Calculated properties

C11H7NO6 (P-1) by hybrid DFT (HSE06) => theoretical VBM–CBM gap 2.9 eV
Cs2RbGdF6 (Fm-3m, No. 225) by DFT (r2SCAN) => theoretical VBM–CBM gap 6.1 eV
LiAgPuO4 (Imma) by hybrid DFT (HSE06) => theoretical VBM–CBM gap 1.8 eV
Tb7MnI12 (R-3) by hybrid DFT (HSE06) (remark: 4f levels left out) => theoretical VBM–CBM gap 0.7 eV
LaHfZrN3 (P21/m, No. 11) by hybrid DFT (HSE06) => theoretical VBM–CBM gap 0.0 eV
TlCrCl3 (Pnma, No. 62) by hybrid DFT (HSE06) => theoretical VBM–CBM gap 2.7 eV
K3EuV2O8 (P21/m, No. 11) by hybrid DFT (HSE06) => theoretical VBM–CBM gap 3.2 eV
Bi2O2(SO4) (C2/c, No. 15) by hybrid DFT (HSE06) => theoretical VBM–CBM gap 4.0 eV